Computed values

At the HSE06-D3(BJ)//r²SCAN+rVV10 level, the reaction Al* + F* + HCOOH(g) → Al(HCOO)* + HF(g) at a top Al atom (originally bonded to 3 O and 3 F) on fluorinated α-Al2O3(0001), θ(F) = 15.3 nm⁻² (1.37 nm² cell) (remark: not checked against measurements) shows a ligand-uptake reaction energy of 0.54 eV. According to ωB97M-V//r²SCAN+rVV10, the reaction Zr* + F* + SiCl4(g) → ZrCl* + SiFCl3(g) at a top Zr atom (originally bonded to 6 F) on ZrF4 in amorphous form (1.39 nm² cell) (remark: not checked against measurements; one site of one small amorphous model) has a ligand-uptake reaction energy of -0.24 eV. According to rev-vdW-DF2//r²SCAN+rVV10, the reaction ZrCl2* + F* + HCl(g) → ZrCl3* + HF(g) at a top Zr atom (originally bonded to already come out onto the surface, 6.4 Å from its site, and has 6 F) on fluorine-terminated m-ZrO2(-111) with a F surface density of 18.0 nm⁻² (in a rebuilt form of the surface, 1.33 nm² cell) (remark: not checked against measurements; the surface has many rebuilt forms, and lower ones may exist; the surface is metastable, as it has a lower form) has a ligand-uptake reaction energy of 0.26 eV. According to HSE06-D3(BJ)//r²SCAN+rVV10, the reaction Hf(C2H5)3* + F* + C2H6(g) → Hf(C2H5)4* + HF(g) at a top Hf atom (originally bonded to 5 F and 1 O) on amorphous HfO2 surface with an F coverage of 6.7 nm⁻² (1.19 nm² cell) (remark: not checked against measurements; a state may be metastable; one patch of a glass that a learned potential made; the surface is metastable, as it has a lower form) has a ligand-uptake reaction energy of 3.19 eV. According to ωB97M-V//r²SCAN+rVV10, the reaction HfBr* + F* + SiBr4(g) → HfBr2* + SiFBr3(g) at a top Hf atom (originally bonded to 6 F) on (100) facet of HfF4 (1.52 nm² cell) (remark: not checked against measurements; a state may be metastable) has a ligand-uptake reaction energy of -0.20 eV. At the rev-vdW-DF2//r²SCAN+rVV10 level, the reaction Ca* + F* + SiBr4(g) → CaBr* + SiFBr3(g) at a top Ca atom (originally bonded to 7 F) on (111) facet of CaF2 (1.52 nm² cell) (remark: not checked against measurements) shows a ligand-uptake reaction energy of -0.63 eV. At the HSE06-D3(BJ)//r²SCAN+rVV10 level, the reaction Al* + PMe3(g) → Al(PMe3)* at a top Al atom (originally bonded to 5 F) on amorphous AlF3 (1.39 nm² cell) (remark: not checked against measurements; a state may be metastable; one site of one small amorphous model) shows a ligand-uptake reaction energy of -1.21 eV. At the HSE06-D3(BJ)//r²SCAN+rVV10 level, the reaction Ga* + F* + CH4(g) → Ga(CH3)* + HF(g) at a top Ga atom (originally bonded to 3 N and 3 F) on GaN(0001), with three F for every four top Ga atoms (1.40 nm² cell) (remark: not checked against measurements; the polar slab has an unscreened field) shows a ligand-uptake reaction energy of 0.68 eV. At the HSE06-D3(BJ)//r²SCAN+rVV10 level, the reaction HfBr* + F* + SiBr4(g) → HfBr2* + SiFBr3(g) at a top Hf atom (originally bonded to 6 F) on HfOF2 in amorphous form (1.39 nm² cell) (remark: not checked against measurements; one site of one small amorphous model) shows a ligand-uptake reaction energy of -0.47 eV. According to ωB97M-V//r²SCAN+rVV10, the reaction Sn* + PMe3(g) → Sn(PMe3)* at a top Sn atom (originally bonded to 6 F) on (001) facet of SnF4 (1.65 nm² cell) (remark: not checked against measurements; a state may be metastable) has a ligand-uptake reaction energy of -2.42 eV. According to RPBE//r²SCAN+rVV10, the reaction AlCl2* + F* + SiCl4(g) → AlCl3* + SiFCl3(g) at a top Al atom (originally bonded to 4 F and 2 O) on AlOF in amorphous form (in a rebuilt form of the surface, 1.39 nm² cell) (remark: not checked against measurements; a state may be metastable; one site of one small amorphous model) has a ligand-uptake reaction energy of 0.55 eV. At the RPBE//r²SCAN+rVV10 level, the reaction Si* + F* + H(Me2amd)(g) → Si(Me2amd)* + HF(g) (Me2amd = N,N'-dimethylacetamidinate) at a top Si atom (originally bonded to 3 O and 1 F) on amorphous SiO2 surface with an F coverage of 4.1 nm⁻² (1.45 nm² cell) (remark: not checked against measurements; a state may be metastable; one patch of a glass that a learned potential made) shows a ligand-uptake reaction energy of 1.07 eV. At the ωB97M-V//r²SCAN+rVV10 level, the reaction Ni(CF3COO)* + Cl* + CF3COOH(g) → Ni(CF3COO)2* + HCl(g) at a top Ni atom (originally bonded to 5 Cl) on (10-14) facet of NiCl2 (1.44 nm² cell) (remark: not checked against measurements) shows a ligand-uptake reaction energy of 0.15 eV. At the r²SCAN+rVV10 level, the reaction Sc* + F* + Al(CH3)3(g) → Sc(CH3)* + AlF(CH3)2(g) at a top Sc atom (originally bonded to 6 F) on ScF3(100) surface at a six-coordinate site (1.62 nm² cell) (remark: not checked against measurements) shows a ligand-uptake reaction energy of 0.54 eV. According to ωB97M-V//r²SCAN+rVV10, the reaction Ga(acac)* + F* + Sn(acac)2(g) → Ga(acac)2* + SnF(acac)(g) at a top Ga atom (originally bonded to 3 F and 2 O) on (010) surface of fluorinated β-Ga2O3, 11.6 F atoms/nm² (1.37 nm² cell) (remark: not checked against measurements; a state may be metastable; the surface is metastable, as it has a lower form) has a ligand-uptake reaction energy of -0.51 eV. According to ωB97M-V//r²SCAN+rVV10, the reaction InBr2* + F* + HBr(g) → InBr3* + HF(g) at a top In atom (originally bonded to 6 F) on (01-12) facet of InF3 (1.17 nm² cell) (remark: not checked against measurements; a state may be metastable) has a ligand-uptake reaction energy of -0.03 eV.